Simulation summary

wurtzite aluminium nitride in P6<sub>3</sub>mc, Li–O defect pair (Li<sub>Al</sub>–O<sub>N</sub>), charge 0, spin 1/2, about Cs symmetry, nucleus: Al with 4 N at 1.87 to 1.91 Å, 1.89 Å from the atom with the most spin, mean of 2 alike by PBEsol on HSE06 geometries → quadrupole coupling eQVzz/h of ²⁷Al 5.11 MHz, net spin on the atom (in its Voronoi cell) -0.001 electrons